DFT results

Within r2SCAN on HSE06 geometries, the Si vacancy complexed with N incorporated on the C sublattice in 4H-SiC (4H polytype, charge -1, spin 1, on the hexagonal site of C and the quasi-cubic site of Si, about Cs symmetry, nucleus: N with 3 Si at 1.76 to 1.77 Å, part of the defect, 3.46 Å from the atom with the most spin) (remark: in a test radical the isotropic part was over 25% off the all-electron value) is found to have an isotropic ¹⁴N hfcc of -0.80 MHz and a dipolar hyperfine coupling T of ¹⁴N (A∥ = A$_{iso}$ + 2T) of -0.02 MHz.
the surface reaction AlH$_{3}$Cl_ads → AlH$_{3}$_ads + Cl_ads on NiAl(110), Al/Ni termination was studied in harmonic transition-state theory on rev-vdW-DF2 (remark: this method missed its lab check on barriers; no saddle was found on the path), where its log10 of the rate constant of the forward reaction in s⁻¹ at 200 °C equals 7.0, its log10 of the rate constant of the forward reaction in s⁻¹ at 300 °C equals 8.1 and its log10 of the rate constant of the forward reaction in s⁻¹ at 400 °C equals 8.9.